Within r²SCAN, ilmenite ZnSnO₃ (remark: without LO-TO splitting) is found to have a maximum zone-center phonon frequency (no LO-TO splitting) of 633 cm-1.

Within r²SCAN, orthorhombic Ca₂NiPd₂ [Immm] is found to have an average interband ε_2 from 800 to 2500 nm of 28.2, a ⟨σ_abs⟩/V over the 700–1350 nm band for a small sphere in H₂O of 6.4 μm² per μm³ and a ⟨σ_abs⟩/V over the 400–700 nm band for a small sphere in H₂O of 19.7 μm² per μm³.

tetragonal NdZnAsO [P4/nmm] was studied in HSE06, where its ΔE_f equals -1.92 eV atom⁻¹.

cubic HfZn [Pm-3m] was studied in r2SCAN+rVV10, where its volume per atom equals 17.4 Å³ per atom.

Within Boltzmann equation in PET-MAD, on a structure that the potential relaxed and DFT didn't, Ag2ZnSiTe4 [I-42m] (temperature: 300) is found to have an isotropic average of the lattice thermal conductivity κ_l at room temperature from MLP-based BTE calculations of 1.96 W m⁻¹ K⁻¹, a largest eigenvalue of the κ_l tensor at room temperature (MLIP + BTE) of 2.11 W m⁻¹ K⁻¹, a phonon thermal conductivity κ_ph in the direction where it is lowest, from the Boltzmann equation with an ML potential at room temperature of 1.65 W m⁻¹ K⁻¹, a max/min LTC anisotropy at room temperature (MLIP-BTE) of 1.28, a directionally averaged lattice thermal conductivity κ_L of the isotopically pure crystal at room temperature from the phonon BTE with an ML potential of 1.98 W m⁻¹ K⁻¹ and an average phonon broadening relative to mode frequency at room temperature from the BTE with a machine-learning force field of 2.43 %.

In the lab, As2Te3 (C2/m) shows a cohesive energy of 2.64 eV per atom (heats of formation). In the lab, As2Te3 (monoclinic, C2/m) shows a density of 6.25 g/cm³. beta-As₂Te₃ was studied in r2SCAN+rVV10, where its crystallographic density D_x equals 6.22 g/cm³, its energy relative to competing phases equals 15 meV per atom and its atomisation energy per atom equals 2.70 eV atom⁻¹.

La2MgTiO6 [P21/c] was studied in r²SCAN, where its crystallographic density D_x equals 6.07 g/cm³, its energy relative to competing phases equals -29 meV per atom and its atomisation energy per atom equals 6.69 eV atom⁻¹.

Within DD-RSH-CAM, hexagonal Sc₂O₂S [P6₃/mmc] is found to have a calculated excess of the smallest direct bandgap over the fundamental bandgap at the DD-RSH-CAM level of 0.42 eV.

Within r²SCAN, a (01-18)-oriented rhombohedral Sc₃MgRh₄ surface [R-3m] is found to have an electron work function of 4.04 eV.

orthorhombic Sc₂HfSe₄ [Cmmm] was studied in r²SCAN, where its ΔE_f equals -1.77 eV atom⁻¹.

a (001)-oriented orthorhombic K₂CuTaSe₄ surface [Fddd] was studied in r2SCAN+rVV10, where its IP equals 4.69 eV.

Within r²SCAN, a (013)-oriented orthorhombic MgCuSb surface [Pnma] is found to have a γ_surf of 0.60 J m-2.